compound & symmetry & functional & magnetic moment [μB per atom] \\
\hline
Ga2SrGeO6 & C2/m & r2SCAN & 0.00 \\
SnPdRhSc & F-43m & r2SCAN & 0.00 \\